First-principles data

r2SCAN+U gives Rb2PuBr4Cl2 [C2/m] an abs(m_spin) on Pu (SOC) of 3.71 Bohr magnetons.
r2SCAN with spin–orbit coupling predicts that Ag3WO3F3 [R3] has a SOC-corrected r2SCAN band gap of 1.88 eV.
r2SCAN meta-GGA gives Hf6AuAl2 [P-62m] a mean Bader atomic volume of hafnium of 18.7 Å³, a mean Bader atomic volume of gold of 26.3 Å³ and a mean Bader atomic volume of aluminum of 22.5 Å³.
r2SCAN+rVV10 gives Ba2SnSbP [P21/m] a mean atomic volume of 37 Å³ per atom.
r2SCAN+rVV10 gives Rb2SrSn2Te4 [C2/m] a Sn–Te nearest-neighbor distance of 2.84 angstrom, a Sr–Te nearest-neighbor distance of 3.30 angstrom and a Rb–Te nearest-neighbor distance of 3.64 angstrom.
r2SCAN+rVV10 gives C7H4BrF2NO [P212121] a H–N nearest-neighbor distance of 1.03 angstrom, a C–H nearest-neighbor distance of 1.08 angstrom, a C–O nearest-neighbor distance of 1.23 angstrom, a C–F nearest-neighbor distance of 1.34 angstrom, a closest C–C contact distance of 1.38 angstrom and a C–Br nearest-neighbor distance of 1.89 angstrom.
r2SCAN meta-GGA predicts that CaPt5Si3 [Cmcm] has a DOS at the Fermi level of 0.32 per eV per atom.
r2SCAN meta-GGA predicts that CoIn [P6/mmm] has an unscreened plasma energy of the conduction electrons of 4.57 eV, a minimum unscreened plasma energy over polarizations of 3.68 eV, a lowest plasmon energy of 12.17 eV, a −ε′/ε″ (633 nm) of 0.09, a solar absorptance of an opaque sample of 41 % and a T_lum (film thickness 10 nm) of 25 %.
r2SCAN with spin–orbit coupling gives BaSnO2 [P21/c] a SOC-induced valence-band spin splitting of 0.00 meV, a spin-splitting coefficient α_VB of 0.00 eV Å, a conduction-electron spin splitting of 0.00 meV and a conduction band spin splitting parameter α_c of 0.00 eV Å.
r2SCAN meta-GGA predicts that LaAgW2O8 [P-1] has an electron effective mass of 1.70 m₀.
r2SCAN meta-GGA gives Na6CoSe4 [P63mc] a mean Bader atomic volume of sodium of 10.3 Å³, a mean Bader atomic volume of cobalt of 14.2 Å³ and a mean Bader atomic volume of selenium of 46.1 Å³.
HSE06 hybrid DFT gives CsBiCuF6 [P1] a calculated E_gap of 4.9 eV.
r2SCAN meta-GGA predicts that AgBiO2 [C2/m] has an n-type DOS effective mass of 0.54 m₀, a conduction-band effective DOS at 300 K of 1e+19 cm⁻³, an energy offset of the second conduction band from the first of 1.09 eV, a m_h* of 2.5 m₀, a hole DOS mass m_dh of 4.4 m₀ and an effective density of states in the valence band at 300 K of 2.4e+20 cm⁻³.
r2SCAN+rVV10 gives α-K2Hg3Sn2S8 a stiffness matrix element C11 of 43.7 GPa, a stiffness matrix element C12 of 16.2 GPa, a stiffness matrix element C13 of 12.1 GPa, a stiffness matrix element C22 of 38.3 GPa, a stiffness matrix element C23 of 15.9 GPa and a stiffness matrix element C33 of 26.2 GPa.
r2SCAN meta-GGA gives TaRh2Ir [P4/mmm] an interband ε_2 at 3 eV of 37 and an interband ε_2 at 5 eV of 12.
r2SCAN meta-GGA predicts that ScHf3Pd4 [Pm] has a 3d-projected electron count per Sc site in the occupied bands of 1.7, a band center ε_3d − E_F of occupied Sc states of -2.26 eV, a 5d-projected electron count per Hf site in the occupied bands of 2.9, a band center ε_5d − E_F of occupied Hf states of -2.56 eV, a 4d-projected electron count per Pd site in the occupied bands of 9.2 and a band center ε_4d − E_F of occupied Pd states of -4.08 eV.
r2SCAN meta-GGA predicts that BaAlSn2 [Cmcm] has an interband ε_2 at 0.5 eV of 44, an interband ε_2 at 0.75 eV of 21, an interband ε_2 at 1 eV of 14, an interband ε_2 at 1.25 eV of 12, an interband ε_2 at 1.5 eV of 15 and an interband ε_2 at 2 eV of 18.
r2SCAN meta-GGA gives LaPtZn [P-62m] a 5d-projected electron count per La site in the occupied bands of 2.4, a band center ε_5d − E_F of occupied La states of -2.71 eV, a 4f-projected electron count per La site in the occupied bands of 0.2, a band center ε_4f − E_F of occupied La states of -2.28 eV, a 5d-projected electron count per Pt site in the occupied bands of 9.0 and a band center ε_5d − E_F of occupied Pt states of -3.46 eV.
r2SCAN meta-GGA gives Ca2Pd6ZnB [R-3m] an abs(C_Q) for Pd of 134 MHz, a highest-frequency Pd NQR line of 40.1 MHz, a principal component of the electric field gradient at the zinc site of -7.66 ×10²¹ V/m², a Zn-site field-gradient asymmetry parameter of 0.00, an abs(C_Q) for Zn of 22.6 MHz and a highest-frequency Zn NQR line of 6.78 MHz.
r2SCAN meta-GGA gives YCuSi2 [P21/m] an unscreened plasma energy of the conduction electrons of 3.06 eV, a minimum unscreened plasma energy over polarizations of 2.30 eV, a lowest plasmon energy of 16.31 eV, a solar absorptance of an opaque sample of 41 %, a T_lum (film thickness 10 nm) of 20 % and a hyperbolic spectral bandwidth Δ(ħω) of 0.00 eV.
r2SCAN meta-GGA predicts that ScNiRuP2 [I-4m2] has a principal component of the electric field gradient at the scandium site of -0.89 ×10²¹ V/m², a Sc-site field-gradient asymmetry parameter of 0.00, an abs(C_Q) for Sc of 4.74 MHz, a highest-frequency Sc NQR line of 1.02 MHz, a principal component of the electric field gradient at the nickel site of -0.13 ×10²¹ V/m² and a Ni-site field-gradient asymmetry parameter of 0.00.
r2SCAN+rVV10 predicts that CsTaSBr4 [C2] has a b-axis hole effective mass of 1.1 m₀, an effective hole mass parallel to a of 5.6 m₀ and an effective hole mass along the ab-plane normal of 19 m₀.
r2SCAN+rVV10 predicts that SrAg2BiSb [P4/nmm] has a 4d-projected electron count per Ag site in the occupied bands of 9.8, a band center ε_4d − E_F of occupied Ag states of -5.08 eV, a 6s-projected electron count per Bi site in the occupied bands of 1.9, a band center ε_6s − E_F of occupied Bi states of -11.02 eV, a 6p-projected electron count per Bi site in the occupied bands of 3.6 and a band center ε_6p − E_F of occupied Bi states of -2.99 eV.
r2SCAN meta-GGA gives GdTa3O9 [P-1] a Ta–O nearest-neighbor distance of 1.88 angstrom and a Gd–O nearest-neighbor distance of 2.31 angstrom.
r2SCAN meta-GGA predicts that Rb4PbPa3O12 [Im-3m] has an interband ε_2 at 0.5 eV of 4.4, an interband ε_2 at 0.75 eV of 1.9, an interband ε_2 at 1 eV of 0.70, an interband ε_2 at 1.25 eV of 1.6, an interband ε_2 at 1.5 eV of 1.2 and an interband ε_2 at 2 eV of 0.44.
r2SCAN meta-GGA gives Sr2CuFeO3S [P4/nmm] a pressure derivative of the band gap of 43.1 meV/GPa, a calculated V(dE_g/dV) of -4.33 eV, a calculated rate of change of the minimum vertical gap with the natural logarithm of volume of -4.33 eV, a logarithmic volume derivative of the magnetic moment of 0.16 and a bulk modulus B of 100 GPa.
r2SCAN+rVV10 predicts that KTcCl5 [P-1] has a ⟨q_Bader⟩(K) of 0.88 e, a ⟨q_Bader⟩(Tc) of 1.70 e and a ⟨q_Bader⟩(Cl) of -0.52 e.
r2SCAN+rVV10 gives La3SbAsN [P21/m] a mean atomic volume of 31 Å³ per atom.
r2SCAN meta-GGA gives TaGaAl2 [I4/mmm] a real relative permittivity (n² − k²) at 633 nm of 31 and an ε″(633 nm) of 26.
r2SCAN meta-GGA predicts that Mn4Fe2Ga3 [P-3m1] has an interband ε_2 at 3 eV of 12 and an interband ε_2 at 5 eV of 8.0.
r2SCAN+rVV10 predicts that C16H13FO3S [P-1] has an energy spacing of the two uppermost valence bands of 0.08 eV.
r2SCAN+rVV10 gives Ca3Bi2 [P-3m1] a principal component of the electric field gradient at the bismuth site of 4.74 ×10²¹ V/m², a Bi-site field-gradient asymmetry parameter of 0.00, an abs(C_Q) for Bi of 48.4 MHz and a highest-frequency Bi NQR line of 8.07 MHz.